Computed values

PBEsol run on VWTa2Ge2Si6 (I4mm) finished: formation energy = -0.4 eV/atom
PBE run on ferroelectric orthorhombic hafnium dioxide, Nb substitutional on Hf, 1/8 substitution finished: net spin moment of the cell = 1 μB, largest spin moment on one atom = 0.780 μB
MACE-MPA-0 (machine-learned potential) run on ZnSnO3 (zinc metastannate) (C2/m) finished: bulk modulus = 112 GPa
MACE-MPA-0 (machine-learned potential) run on ordered In0.4Ga0.6As(11-20) surface (R3m), thickness t = 4.1 Å finished: surface energy = 0.4 J/m2
PBE+D3(BJ) run on Bi3Se4 (R-3m), two-dimensional crystal, 2-layer (remark: doubtful) finished: cleavage energy = 0.4 J/m2
RPBE run on β-iron monoboride(010) surface, thickness t = 8.8 Å (remark: doubtful: it includes the strain energy of another functional's geometry) finished: surface energy = 2.8 J/m2
MACE-MPA-0 (machine-learned potential) run on In2Ga2P3As (Amm2) finished: volume = 24 Å³/atom
LDA run on ordered SnS1.25Se0.75 (Pm), two-dimensional crystal, 1-layer slab (remark: doubtful) finished: electron affinity = 5.5 eV
r2SCAN run on Ti4C3N(11-20) surface (R-3m), thickness t = 7.6 Å (remark: doubtful: it includes the strain energy of another functional's geometry) finished: surface energy = 3.7 J/m2
PBEsol run on TiTaSi2 (P-6m2), Hf substituting for Ta, 1 in 9 finished: substitution energy = -0.1 eV
PBEsol run on 4H-zinc(II) sulfide (P6_3mc), neutral S interstitial, 32-atom host supercell finished: computed widest gap near the Fermi level = 1.200 eV, computed gap between filled and empty levels = 1.200 eV; vs lab value: undoped ZnS (4H, P63mc): band gap = 3.85 eV
PBEsol run on MgZn3S2Se2 (P3m1), Cu substituting for Zn (next to 4 Se), 1 in 12 (remark: doubtful: the moment doesn't fit the electron count, so bands are partly filled on this k-mesh) finished: computed widest gap near the Fermi level = 1.097 eV, computed gap between filled and empty levels = 0.000 eV